Simulation summary

Task: estimate the ωB97X-D3(BJ) result for gaseous Zn(NEtMe)2⁻ (doublet, anion of: bis(ethylmethylamido)zinc) (remark: the ion is at best metastable).
Answer: minimum center–ligand bond length r(Zn–N) 1.930 Å, longest Zn(center)–N(ligand) distance 1.964 Å and angle subtended at Zn by two N atoms 114 deg

Q: What does PBE0-D3(BJ) give for gaseous [Zn(NHtBu)2]2?
A: The shortest Zn-N bond in the coordination sphere of the central atom is 1.831 Å, the largest Zn-N separation between central Zn and a ligand N is 2.012 Å, the IAO charge on the central Zn is 1.37 e, the Bader charge of the central Zn atom is 1.10 e and the distance between the two central atoms is 2.788 Å.

Task: estimate the ωB97X-D3(BJ) result for gaseous Zn(Me-amd) (name: (N,N'-dimethylacetamidinato)zinc).
Answer: minimum center–ligand bond length r(Zn–N) 2.064 Å, longest Zn(center)–N(ligand) distance 2.069 Å and angle subtended at Zn by two N atoms 65 deg